Computed values

Compound, Space group, Theory, Remark, Energy of formation [eV/atom]
Ir2Se3 (iridium(III) selenide), Pbcn, PBEsol, -, -0.27
Zn4S3Se, P3m1, PBEsol, -, -0.77
Pb2Si3CGe4, Cm, optB88-vdW, -, 0.35
TaRu3, Pm-3m, WC, doubtful: it includes the strain energy of another functional's geometry, -0.17
Ga3NPAs, P3m1, SevenNet-l3i5 (machine-learned potential), -, -0.17
Cs6Y2ScAs3Se3, P-62m, PW91, doubtful: it includes the strain energy of another functional's geometry, -0.82
CoNiB, Ima2, SevenNet-l3i5 (machine-learned potential), -, -0.28
scheelite-type hafnium germanate, -, PBE, doubtful: it includes the strain energy of another functional's geometry, -2.52
TiWGe, P-62m, PET-OMat-S (machine-learned potential), -, -0.28
ordered TiSn0.5Ge0.5O4, Immm, PBE, -, -2.29
Pt5Au3Ag2, P1, PBEsol, -, 0.04
CoNiSnSi, P4mm, PET-OMat-S (machine-learned potential), -, -0.11